Calculated properties

1. AlInPAs (space group Pmm2, orthorhombic), +3% biaxial strain parallel to (001): rSCAN average volume per atom 25 A^3/atom